compound, symmetry, method, remark, calculated band gap [eV]
Cu2HfSe3, P21/m, r2SCAN+rVV10, -, 0.6
SrAu2Ge, Cmcm, HSE06, -, 0.0
GdGaGe2O7, P21/c, r²SCAN, -, 3.8
Mg4SnBiN, Cmcm, HSE06, -, 0.0
NaBaCrF6, P312, HSE06, -, 6.0
LiICl6, C2/m, HSE06, -, 2.8
InCr5Se8, C2/m, HSE06, -, 0.9
C2H12F5N6Sb, C2/m, HSE06, -, 6.3
C15H8O4, P-1, HSE06, -, 2.3
SrYNpO6, P-31c, r²SCAN, -, 1.5
RbTa(AsO4)2, C2/m, HSE06, -, 4.8
YSc2Ni9, R-3m, r²SCAN, -, 0.0
LiUCl5, C2/c, HSE06, -, 3.2
NaH2ICl8, C2/m, HSE06, -, 3.1
Mn2Cm2O7, Fd-3m, r2SCAN+U, -, 0.0
Ca2Cu5Ga4, Fmmm, r²SCAN, -, 0.0
YHfCu2, P4/mmm, r²SCAN, -, 0.0
GdTmCu2O4, P-3m1, HSE06, 4f levels left out, 4.0
NaTl2Cu2F7, I4/mmm, HSE06, -, 2.6
Rb3Ag2PdBr9, P-3m1, HSE06, -, 0.0
Co4NiRh2Pt2, C2/m, HSE06, -, 0.0
KCd5Cl11, C2/m, r2SCAN+rVV10, -, 3.5
Sr2Pd2Sn, C2/c, HSE06, -, 0.0
VS2, C2/m, HSE06, -, 0.0